First-principles data

crystal  space group  method  remark  alloy formation enthalpy from the P4/nmm parent compounds H4NI and H4NBr [meV atom⁻¹]
H8N2IBr  P4mm  r2SCAN0  doubtful: it includes the strain energy of another functional's geometry  3.842